Computed values

initially clean GaN(10-10) after adsorption of 4.1 H atoms per nm² (lateral cell area of 0.99 nm²) was studied in r²SCAN+rVV10, where its number of broken back bonds per cell equals 0.
HBr-covered GaAs(110) (6.7 HBr/nm², initially bare) (lateral cell area of 1.35 nm²) was studied in r²SCAN+rVV10 (remark: a rebuilt layer, which a real surface needn't reach), where its number of broken back bonds per cell equals 6.